Simulation summary

rhombohedral B<sub>9</sub>LiO<sub>15</sub>Sr in R3c, #161 was studied in r2SCAN with spin–orbit coupling, where its valence spin splitting equals 0.00 meV and its conduction spin splitting equals 0.00 meV.
monoclinic Na<sub>2</sub>PSSe<sub>2</sub> in C2/m, #12 was studied in r2SCAN with spin–orbit coupling, where its valence spin splitting equals 0.00 meV, its valence spin splitting coefficient α equals 0.00 eV Å, its conduction spin splitting equals 0.00 meV and its conduction spin splitting coefficient α equals 0.00 eV Å.
Within r2SCAN with spin–orbit coupling, orthorhombic Na<sub>2</sub>ReH<sub>9</sub> (sodium rhenium hydride) in Pnma, #62 is found to have a valence spin splitting of 0.00 meV, a valence spin splitting coefficient α of 0.00 eV Å, a conduction spin splitting of 0.00 meV and a conduction spin splitting coefficient α of 0.00 eV Å.
Within r2SCAN with spin–orbit coupling, monoclinic AsCsMgS<sub>3</sub> in P2<sub>1</sub>/m, #11 is found to have a valence spin splitting of 0.00 meV, a valence spin splitting coefficient α of 0.00 eV Å, a conduction spin splitting of 0.00 meV and a conduction spin splitting coefficient α of 0.00 eV Å.
Within r2SCAN with spin–orbit coupling, rhombohedral AtCd<sub>2</sub>KO<sub>6</sub> in R3, #146 is found to have a valence spin splitting of 13 meV, a conduction spin splitting of 1 meV and a conduction spin splitting coefficient α of 0.08 eV Å.
Within r2SCAN with spin–orbit coupling, monoclinic Ca<sub>3</sub>In<sub>2</sub>P<sub>4</sub> (calcium indium phosphide) in C2/c, #15 is found to have a valence spin splitting of 0.00 meV, a valence spin splitting coefficient α of 0.00 eV Å, a conduction spin splitting of 0.00 meV and a conduction spin splitting coefficient α of 0.00 eV Å.
Within r2SCAN with spin–orbit coupling, tetragonal Nb-Rh-Bi compound Nb<sub>4</sub>Rh<sub>5</sub>Bi<sub>5</sub> in I-4, #82 is found to have a valence spin splitting of 31 meV, a valence spin splitting coefficient α of 0.22 eV Å, a conduction spin splitting of 7 meV and a conduction spin splitting coefficient α of 0.08 eV Å.
Within r2SCAN with spin–orbit coupling, rhombohedral SrPdF<sub>6</sub> (strontium palladium fluoride) in R-3, #148 is found to have a valence spin splitting of 0.00 meV, a valence spin splitting coefficient α of 0.00 eV Å, a conduction spin splitting of 0.00 meV and a conduction spin splitting coefficient α of 0.00 eV Å.
monoclinic K<sub>2</sub>Na<sub>2</sub>CeO<sub>4</sub> (potassium sodium cerium oxide) in C2/m, #12 was studied in r2SCAN with spin–orbit coupling, where its valence spin splitting equals 0.00 meV, its valence spin splitting coefficient α equals 0.00 eV Å, its conduction spin splitting equals 0.00 meV and its conduction spin splitting coefficient α equals 0.00 eV Å.
Within r2SCAN with spin–orbit coupling, orthorhombic C<sub>5</sub>H<sub>6</sub>N<sub>2</sub>O<sub>2</sub> in Ibam, #72 is found to have a valence spin splitting of 0.00 meV, a valence spin splitting coefficient α of 0.00 eV Å, a conduction spin splitting of 0.00 meV and a conduction spin splitting coefficient α of 0.00 eV Å.
Within r2SCAN with spin–orbit coupling, monoclinic Na<sub>2</sub>Mg<sub>2</sub>WO<sub>6</sub> (sodium magnesium tungsten oxide) in C2/m, #12 is found to have a valence spin splitting of 0.00 meV, a valence spin splitting coefficient α of 0.00 eV Å, a conduction spin splitting of 0.00 meV and a conduction spin splitting coefficient α of 0.00 eV Å.
Within r2SCAN with spin–orbit coupling, tetragonal CaMgCdF<sub>6</sub> (calcium magnesium cadmium fluoride) in P4<sub>2</sub>nm, #102 is found to have a valence spin splitting of 6 meV, a valence spin splitting coefficient α of 0.11 eV Å and a conduction spin splitting of 0.00 meV.